Computed values

Formula  Space group  Case  Theory  Remark  Result
GaB3N2Sb2  Pm  -  LDA (VWN)  -  mean density of states in a window of roughly ±0.2 eV centred on E_F 0.262 states/eV per atom
PuSe2  P4/nmm  +0.5% biaxial strain in the (001) plane  optB86b-vdW  -  net spin moment 1.64 μB/atom
TiZn7  Fm-3m, #225  -  PET-OMAD-S (machine-learned potential)  -  bulk elastic modulus 89 GPa
CrAsSiO  Pmmn, #59  udud magnetic order  LDA  -  net spin moment 0.00 μB/atom
RhPdNi2Ga2  P4mm  -  SCAN  -  mean density of states in a window of roughly ±0.2 eV centred on E_F 0.711 states/eV per atom
Hf2MnPt9  P4/mmm, #123  -  PBEsol+DMFT  -  max. long-lived d moment (PM state) 4.190 μ_B; largest instantaneous d-electron local moment 4.264 μ_B
LaCu2Ga  P63/mmc, #194  -  PBEsol  -  mean density of states in a window of roughly ±0.2 eV centred on E_F 0.839 states/eV per atom
ZrTa2SiC4  P3m1, #156  -  PBEsol  -  bulk elastic modulus 190 GPa
InMnGaCl6  P312, #149  -  MS2  -  volume per atom 27.6 Å^3/atom
Si4GeSn3  P3m1  -  PBEsol  -  mean density of states in a window of roughly ±0.2 eV centred on E_F 0.031 states/eV per atom
HfTa2VC3  R3m, #160  under biaxial strain of +2% in the (0001) plane, other dimensions fixed  r2SCAN  -  avg. NN distance r_NN 2.188 Å; smallest first-neighbour distance of tantalum 2.237 Å; distance from tantalum to the furthest atom in its first coordination sphere 2.335 Å
Sc3O  P6322, #182  -  WC  -  mean density of states in a window of roughly ±0.2 eV centred on E_F 1.439 states/eV per atom
BiInSb2Te6  C2, #5  58% unlike-species pairs, C2 ordering  HSE06  doubtful: it includes the strain energy of another functional's geometry  ΔH_f -0.06 eV atom⁻¹
Ti3Te  Pm-3n, #223  -  PBEsol  -  bulk elastic modulus 129 GPa
FrKMnF5  Pmmm, #47  sheared by +3.6% between the [001] and [100] axes  HSE06  -  net spin moment 0.00 μB/atom
C6H14O5  C2, #5  pressurized to 3 GPa  mBEEF  -  directional harmonic mean hole mass ⟨1/m_h*⟩⁻¹ 2.072 m₀
K2Zn3Cd5P2As4  Fmm2, #42  -  PBEsol  -  volume per atom 23.2 Å^3/atom
SrAu3  R-3m  -  HSE12s  -  mean density of states in a window of roughly ±0.2 eV centred on E_F 0.279 states/eV per atom; Fermi velocity averaged over the Fermi surface 9.137 10⁵ m/s
Mg4SnSe5  R-3m  +2.25% shear strain between [0001] and [11-20]  r2SCAN  -  avg. NN distance r_NN 2.745 Å; smallest first-neighbour distance of tin 2.961 Å; distance from tin to the furthest atom in its first coordination sphere 3.007 Å
Ca2SOCl2  C2, #5  -  rev-vdW-DF2  without LO-TO splitting  highest phonon wavenumber at q = 0 (without LO–TO splitting) 691 cm^-1
Cd3SnPb2As3Sb3  Cm, #8  -  PBEsol  -  volume per atom 31.7 Å^3/atom
PdO2F  C2221, #20  -  SCAN+rVV10  doubtful: it includes the strain energy of another functional's geometry  ΔH_f -0.65 eV atom⁻¹
ZrRe2Pd9  P4/mmm, #123  -  LDA  -  mean density of states in a window of roughly ±0.4 eV centred on E_F 1.094 states/eV per atom; degree of spin polarisation around E_F -0.08 %; largest atomic spin magnetic moment 0.523 μ_B
C5H5BO4  P21/c  -2.4% biaxial strain in the (001) plane  GW (G0W0 from r2SCAN)  -  calculated energy band gap 5.08 eV